First-principles data

H-passivated Ge(111) slab, one H per top Ge atom, with 0.8 HCl per square nanometre adsorbed on it, 1.25 nm² surface cell; HSE06//r2SCAN+rVV10 (remark: a rebuilt layer, which a real surface needn't reach; r2SCAN+rVV10 missed its lab check on level shifts); vacuum level shift relative to the unmodified surface, referenced to the electrostatic potential deep in the slab 0.54 eV
AlN(10-10), with one F on each top Al and one H on each top N, after replacing 1.1 N per nm² by 3 F each, 0.93 nm² cell; RPBE//r2SCAN+rVV10 (remark: a rebuilt layer, which a real surface needn't reach); vacuum level shift relative to the unmodified surface, referenced to the electrostatic potential deep in the slab 0.29 eV
GaN(10-10), with one OH on each top Ga and one H on each top N, after adsorbing 2.0 HCl per nm², 0.99 nm² cell; RPBE//r2SCAN+rVV10; vacuum level shift relative to the unmodified surface, referenced to the electrostatic potential deep in the slab 0.41 eV
initially bare GaAs(110), after adsorbing 4.4 HBr per nm², 1.35 nm² cell; RPBE//r2SCAN+rVV10 (remark: r2SCAN+rVV10 missed its lab check on level shifts); vacuum level shift relative to the unmodified surface, referenced to the electrostatic potential deep in the slab 0.96 eV
fluorinated anatase TiO2 (101) surface bearing 5.2 terminal F/nm² and 5.2 bridging F/nm², after 2.6 O/nm² were each substituted by 2 F, 1.16 nm² surface cell; HSE06//r2SCAN+rVV10 (remark: a rebuilt layer, which a real surface needn't reach); vacuum level shift relative to the unmodified surface, referenced to the electrostatic potential deep in the slab -0.08 eV
initially bare (10-10) surface of wurtzite ZnO, with 1.5 nm⁻² O each replaced by 2 Br, 1.34 nm² surface cell; HSE06//r2SCAN+rVV10 (remark: a rebuilt layer, which a real surface needn't reach); vacuum level shift relative to the unmodified surface, referenced to the electrostatic potential deep in the slab 0.10 eV
(001) surface of monoclinic WO3, bare at first, after ligand exchange of 1.8 O per nm² at a ratio of 2 Cl per O, 1.08 nm² surface cell; HSE06//r2SCAN+rVV10; vacuum level shift relative to the unmodified surface, referenced to the electrostatic potential deep in the slab 0.39 eV
initially bare (111)-oriented Cu2O after a surface uptake of 9.7 × 10¹⁴ HCl/cm², 1.24 nm² surface cell; rev-vdW-DF2//r2SCAN+rVV10 (remark: a rebuilt layer, which a real surface needn't reach); vacuum level shift relative to the unmodified surface, referenced to the electrostatic potential deep in the slab 0.40 eV
restructured clean m-ZrO2(001) after adsorption of 5.6 HCl molecules per nm², 1.07 nm² surface cell; HSE06//r2SCAN+rVV10 (remark: a rebuilt layer, which a real surface needn't reach); vacuum level shift relative to the unmodified surface, referenced to the electrostatic potential deep in the slab 0.21 eV
α-quartz SiO2(10-10) with 7.6 vicinal silanols per nm², after replacing 5.3 OH per nm² by Cl, 1.31 nm² surface cell; RPBE//r2SCAN+rVV10; vacuum level shift relative to the unmodified surface, referenced to the electrostatic potential deep in the slab 0.19 eV
fluorinated (111) surface of bixbyite Y2O3 with 3.1 bridging F atoms per nm², following adsorption of 4.1 HF per nm², 1.94 nm² surface cell; HSE06//r2SCAN+rVV10 (remark: a rebuilt layer, which a real surface needn't reach); vacuum level shift relative to the unmodified surface, referenced to the electrostatic potential deep in the slab -1.00 eV
4H-SiC(0001)–H (one H per topmost Si) after I substitution at 6.1 sites per nm², 0.98 nm² surface cell; r2SCAN+rVV10 (remark: on the hexagonally stacked one of this polytype's two terraces; this method missed its lab check on level shifts); vacuum level shift relative to the unmodified surface, referenced to the electrostatic potential deep in the slab 0.28 eV
hydroxylated α-Al2O3(1-102), with 4.1 terminal OH and 4.1 bridging OH per nm², after replacing 5.8 OH per nm² by Cl, 1.22 nm² surface cell; RPBE//r2SCAN+rVV10 (remark: a rebuilt layer, which a real surface needn't reach; the starting surface has a lower form); vacuum level shift relative to the unmodified surface, referenced to the electrostatic potential deep in the slab 1.56 eV